compound & system & functional & remark & segregation energy relative to a substitutional site in bulk Ru (negative = favorable segregation) [eV] \\
\hline
Al in hcp Ru at the symmetric tilt grain boundary with boundary plane (20$\bar{2}$1) and rotation axis [1$\bar{2}$10] & substituting for Ru 1.2 Å from the boundary plane, one solute atom per 0.72 nm² & r²SCAN & this method missed its lab check & -0.18 \\